DFT results

With rev-vdW-DF2, we obtain for Cu(acac)2 → Cu(CH<sub>3</sub>C(O)CHC(CH<sub>2</sub>)O)(acac) + H (all species adsorbed on Cu(111)) (acac: acetylacetonate) a TS C···H distance (bond cleavage) of 1.68 Å, a rigid-slab imaginary frequency at the first-order saddle point, given as a positive number of 1031 cm⁻¹, a net Bader charge of the adsorbate at the transition state of -0.99 e and a zero-point energy correction to the forward activation energy of -0.18 eV.
Calculations on wurtzite Al0.67Sc0.33N with La on 8.33% of the cation sites ((0001) film at 0% biaxial strain, one quasi-random Al28Sc16La4N48 cell, single domain) with r2SCAN+rVV10 yield a clamped-ion piezoelectric stress constant e33 of -0.56 C m⁻², an ionic contribution to the piezoelectric coefficient e33 of 2.96 C m⁻² and a C33 at fixed internal atomic coordinates of 348 GPa.
Calculations on zinc blende AlN with Ca on 4.17% of the cation sites and Si on 4.17% of the cation sites (stress-free, one quasi-random Al44Ca2Si2N48 cell) with DFT-PBEsol (remark: not checked against measurements) yield a relative energy (wurtzite phase = 0) of 58.6 meV per formula unit.
Calculations on the reaction Al-O + H2O → Al-OH + H-O of one molecule with one Al-O bond in Al<sub>2</sub>O<sub>3</sub> glass (scission of a representative 1.79 Å bond, with 4 O around the attacked aluminum and 3 Al around the leaving oxygen, whose other bonds lie 125° and 134° from it) with r2SCAN+rVV10 (remark: barely checked against measurements; a learned potential made the glass; other bonds change too; probably about 0.2 eV too low, to judge by coupled cluster on molecules; the search is unsure in glasses with a metal; the attacked bond doesn't fully break) yield a TS energy (relative to the isolated molecule and bare glass) of 2.15 eV.
Calculations on RP-phase Ca<sub>2</sub>TiO<sub>4</sub> (stress-free, space group Pbca, the ideal Ruddlesden-Popper cell's axes a ≤ b, single domain at 0 K and fixed strain) with DFT (LDA) (remark: the same calculation in r2SCAN+rVV10 missed its lab check) yield a secant permittivity along b between ±1 MV/cm of 61.8, a field-induced polarization along b at 1 MV/cm of 5.38 μC/cm2 and an energy stored per unit volume in a 1 MV/cm field parallel to b of 2.64 J/cm³.
Calculations on an interstitial Na atom in wurtzite cadmium selenide with r2SCAN+rVV10 yield a Q<sub>Bader</sub>(Na), q = +1 of 0.84 e.
Calculations on the reaction Hf(MeCp)2Me(OMe) → C14H19HfO* + H* (by C-H scission; Hf(MeCp)2Me(OMe) = methoxo(methyl)bis(methylcyclopentadienyl)hafnium) at a full inhibitor layer of acetic acid (bound by AcOH → C2H3O2* + ½ H2; 7.6 per nm²), less one molecule per cell, on bare (0001) face of ruthenium (A = 1.57 nm², P = 10 Pa) with transition-state theory on r2SCAN+rVV10 (remark: not checked against measurements; a product has no bond to the surface, and might desorb; with estimated vibrations) yield a log10 of the backward rate constant (s⁻¹) at 250 °C of 4.3.
With PBE0-D3(BJ)//ωB97X-D3(BJ), we obtain for the gas-phase dissociative electron attachment e⁻ + Se(vinyl)Cl → Se(vinyl) + Cl⁻ (remark: not checked against measurements) a thermochemical threshold at 0 K of -0.95 eV.
With collision-limit rate theory on PBE0-D3(BJ)//ωB97X-D3(BJ), we obtain for the homogeneous gas reaction in which ZrCl<sub>4</sub> and AlI<sub>3</sub> swap ligands to yield ZrCl<sub>3</sub>I and AlClI<sub>2</sub> (remark: not checked against measurements; no saddle was found, and the real rate may be far lower) an upper limit to log₁₀ k at 100 °C (high-pressure limit, k in cm³ molecule⁻¹ s⁻¹) of -9.9, an upper limit to log₁₀ k at 200 °C (high-pressure limit, k in cm³ molecule⁻¹ s⁻¹) of -9.8, an upper limit to log₁₀ k at 300 °C (high-pressure limit, k in cm³ molecule⁻¹ s⁻¹) of -9.8 and an upper limit to log₁₀ k at 400 °C (high-pressure limit, k in cm³ molecule⁻¹ s⁻¹) of -9.7.
Calculations on the monocation [Y(C<sub>4</sub>H<sub>4</sub>O<sub>6</sub>)(H<sub>2</sub>O)<sub>5</sub>]⁺ in water solution (dodecahedral, singlet, ligand bound by 1 alcohol OH and 2 carboxyl O, protonated at alcohol O and coordinated alcohol O; ligand, in any protonation state: L-tartrate) with B3LYP-D4/C-PCM with 12 explicit outer waters yield a d<sub>av</sub>(Y–O_carboxyl) of 2.341 Å, a mean bond length from Y to the ligand's alcohol OH of 2.458 Å, an average Y–OH₂ bond length of 2.404 Å, a number of hydrogen bonds donated to outer-sphere water molecules of 8 and a number of hydrogen bonds donated to the solute by outer-shell water molecules of 4.
Calculations on HfO<sub>2</sub> in space group Pca2₁ (No. 29) ((111) film, 0% biaxial strain, homogeneous switching via the tetragonal phase) with DFT-PBEsol (remark: the same calculation in r2SCAN+rVV10 missed its lab check; real films switch at far lower fields) yield an intrinsic coercive field from the maximum slope of the switching path, forward of 18.8 MV/cm and an intrinsic switching field from the maximum slope of the energy path, backward of 18.8 MV/cm.
Calculations on wurtzite GaN with Mg on 8.33% of the cation sites and Ta on 4.17% of the cation sites (stress-free, one quasi-random Ga42Mg4Ta2N48 cell, single domain) with DFT (r2SCAN) (remark: the same calculation in r2SCAN+rVV10 missed its lab check) yield a piezoelectric coefficient d<sub>33</sub> of 3.3 pm/V, a piezoelectric coefficient d<sub>31</sub> of -1.6 pm/V, a piezoelectric coefficient d<sub>15</sub> of -2.9 pm/V and a substrate-clamped piezoelectric response d33,f along c of 2.46 pm/V.
With ωB97X-D3(BJ), we obtain for gaseous AsCl2Br⁺ (doublet, cation of: bromodichloroarsine) a central atom–ligand distance d(As–Cl) of 2.075 Å, an As–Br separation of 2.228 Å, a ∠Br–As–Cl of 110 ° and a chlorine–arsenic–chlorine angle of 108 °.
With RPBE on r2SCAN geometries, we obtain for the (0001) intrinsic stacking fault with ...ABABCBCB... stacking in titanium (Ti) in P6<sub>3</sub>/mmc (2% biaxial tensile strain in the plane) (remark: not checked against measurements) a planar fault energy of 171 mJ/m².
With r2SCAN+rVV10, we obtain for one HF molecule on free-standing graphene with a six-atom hole (one ring) whose 6 rim atoms are replaced by N (in its physisorption well) a distance d<sub>CM</sub> along the surface normal from the sheet's mid-plane to the centre of mass of 1.96 Å, an in-plane distance from the molecule's centre of mass to the defect centre of 1.01 Å, an angle between the line from the molecule's F to its H and the normal that points away from the sheet of 161 degrees, a q<sub>Bader</sub>(molecule) of -0.04 e, a smallest separation between hydrogen in the molecule and nitrogen in the sheet of 1.88 Å and a F-H bond length in the molecule of 0.950 Å.
Calculations on the reaction AlCpI2* → AlCpI* + I* on Al-terminated θ-CuAl2(001) with optB88-vdW//rev-vdW-DF2 (remark: this method puts whole depositions too far uphill; an adsorbate has partly split) yield a ΔE<sub>r</sub> (each adsorbed species calculated separately) of 0.22 eV.
With DFT (r2SCAN), we obtain for an In atom (bonded to 5 O; 3.71 Å from the defect) at interstitial H (charge -1; as a hydroxyl; nearest metals Zn at 2.2 Å, In at 2.4 Å, In at 2.6 Å, Ga at 2.7 Å and Zn at 3.2 Å) in amorphous In-Ga-Zn oxide (In:Ga:Zn = 4:1:1) (remark: not checked against measurements; a learned potential made the glass; the structure isn't a minimum in HSE06; metals trap two of the electrons, and in HSE06 such forms are almost never as stable as charge +1; includes a lasting rearrangement of the glass; without the cell's charged background, about 0.2 eV higher per unit of positive charge; with the core hole its sign may differ) a ΔE<sub>B</sub>(In 1s, initial state) with respect to the pristine-film In average of 0.10 eV and an initial-state chemical shift of the In 1s XPS binding energy from the same atom's defect-free value of 0.14 eV.
Calculations on Mo* on Mo(321) in the presence of 5.4 preadsorbed F* per nm² (surface cell area 1.11 nm²) with rev-vdW-DF2 yield an adsorbate net charge from Bader charge analysis of 0.34 e, an adsorption-induced work function shift Δφ of -0.18 eV and a maximum harmonic vibrational wavenumber of the adsorbate of 234 cm⁻¹.
With hybrid DFT (HSE06), we obtain for the O-site F dopant in amorphous InGaZnO (In/Ga/Zn = 1/4/1) (O position with an original first shell of Ga at 1.91 Å, Zn at 1.92 Å and In at 2.44 Å, E<sub>C</sub> − E<sub>F</sub> = 0, w.r.t. ½F<sub>2</sub> and ½O<sub>2</sub>) (remark: a learned potential made the glass; not checked against measurements; one site in one model) an E^f (q = +1) of -0.91 eV and an E^f (q = -1) of -0.05 eV.
With rev-vdW-DF2, we obtain for the reaction HBr* → Br* + H* on W(110) (remark: this method missed its lab check; the saddle is mainly another motion than the bond's breaking) an energy barrier for the surface reaction from the adsorbed initial state of 0.02 eV and a transition-state energy referenced to the vapour-phase reactant of -0.42 eV.
With DFT-PBEsol, we obtain for a 4-atom Cu cluster on bare bixbyite In2O3(111) (before reaction with the surface) (remark: the same calculation in r2SCAN+rVV10 missed its lab check) an energy of the heaped or upright form less the flat-lying form of -0.28 eV.
Calculations on an extra Mg atom in amorphous Si3N4 (charge +2, Fermi level at mid-gap, mean over cells' lowest sites) with DFT (r2SCAN) (remark: not checked against measurements; a learned potential made the glass; the guest binds to a flaw of the glass in some cells) yield a formation energy in the Mg-rich limit (bulk Mg reference) of -0.32 eV and a solution energy relative to an isolated Mg atom of -2.03 eV.
Calculations on the band of the bend of SiH bonded to three Si (2 modes per cell) at the reacting site after the step GeH4(g) → GeH3* + H* (at the two atoms of one dimer (bare Si and bare Si)) on bare Si(001) slab with the (2×1) reconstruction (cell area 2.4 nm²) with DFT-PBEsol (remark: not checked against measurements; the product may have lower forms; rough, from few k-points) yield a per-cell infrared absorption intensity summed over x and y in the surface plane of 500 km/mol.
Calculations on the unimolecular decomposition of WF<sub>4</sub>(NH<sub>2</sub>)(g) to WF<sub>3</sub>(NH<sub>2</sub>)(g) and F(g) with r2SCAN-D4//ωB97X-D3(BJ) (remark: not checked against measurements) yield a bond dissociation energy at 0 K of 5.53 eV.
Calculations on C replacing Si complexed with a N vacancy in beta-silicon nitride (charge 0, spin 1/2, on the N site with 3 Si at a mean 1.73 Å, about Cs symmetry, nucleus: N with 1 C at 1.46 Å and 2 Si at 1.76 to 1.78 Å, 1.46 Å from the atom with the most spin, mean of 2 alike) with hybrid DFT (HSE06) yield a ¹⁴N principal hyperfine coupling constant (smallest in magnitude) of -3.00 MHz, a ¹⁴N HFC principal value A<sub>ii</sub> (second largest in magnitude) of -3.23 MHz, a principal ¹⁴N hyperfine coupling constant of largest magnitude of 5.60 MHz and a part of the ¹⁴N hyperfine constant a<sub>iso</sub> due to core-electron spin polarization of -1.80 MHz.
Calculations on the gas-phase ion-pair formation e⁻ + Pt(CO)2(CNMe) → Pt(CO)2⁺ + CNMe⁻ (as loosely held pieces) + e⁻ (CNMe: methyl isocyanide) with PBE0-D3(BJ)//ωB97X-D3(BJ) (remark: not checked against measurements) yield a thermochemical threshold at 0 K of 10.64 eV.
Calculations on As replacing O in hafnium silicate (HfSiO<sub>4</sub>) in I4<sub>1</sub>/amd with hybrid DFT (HSE06) (remark: a further charge may be stable; not checked against measurements) yield a maximum stable charge state, q<sub>max</sub> of 5 e and a minimum stable charge state of -1 e.
With r2SCAN on r2SCAN+rVV10 geometries, we obtain for adsorbed atomic O on bare Al(111) (coverage 0.91 per nm²) a work function after adsorption of 4.06 eV.
With ωB97M-V/SMD//B3LYP-D4, we obtain for Ge-H oxidation of GeH<sub>2</sub>(GeH<sub>3</sub>)-H (Ge cluster model) by CH3COOOH(aq) (etchant conc. 1 M, single-step oxidation, 3 added explicit H₂O) (remark: this method missed its lab check) a ΔE<sub>el</sub>(separated reactants → reactant complex) of -27.2 kJ/mol and an electronic energy ΔE of the product complex referenced to the free reactants of -401.0 kJ/mol.
Calculations on wurtzite Al<sub>0.75</sub>Sc<sub>0.25</sub>N doped with O (12.5% of anion sites), charge-compensated by cation vacancies (4.17% of cation sites) (σ = 0, single SQS configuration, Al<sub>34</sub>Sc<sub>12</sub>N<sub>42</sub>O<sub>6</sub>) with r2SCAN+rVV10 yield a density ρ of 3.301 g/cm^3, an ω<sub>eff</sub>,⊥ of the polar phonons (⊥ c) of 615 cm⁻¹ and an effective polar phonon frequency along the c axis of 500 cm⁻¹.
With DFT (r2SCAN), we obtain for the tetragonal polymorph of HfO<sub>2</sub> (P42/nmc) with 12.5% of its cation sites taken by Sc and 12.5% by Ta (σ = 0, single SQS configuration, Hf<sub>24</sub>Sc<sub>4</sub>Ta<sub>4</sub>O<sub>64</sub>) (remark: not checked against measurements; the tetragonal cell is distorted, and is tetragonal only on average) a one third of the trace of the optical dielectric tensor of 4.78.
With DFT (r2SCAN), we obtain for a Ga atom (bonded to 4 O; 3.26 Å from the defect) at an O vacancy (charge +2; the missing O was bonded to 1 In and 3 Zn; nearest metals Zn at 2.1 Å, In at 2.2 Å, Zn at 2.7 Å, Zn at 2.8 Å and Ga at 3.3 Å) in low-density a-InGaZnO<sub>4</sub> model with ρ = 5.53 g·cm⁻³ (remark: not checked against measurements; a learned potential made the glass; without the cell's charged background, about 0.2 eV higher per unit of positive charge; with the core hole its sign may differ) a ΔE<sub>B</sub>(Ga 1s, initial state) with respect to the pristine-film Ga average of 0.24 eV and an initial-state chemical shift of the Ga 1s XPS binding energy from the same atom's defect-free value of 0.23 eV.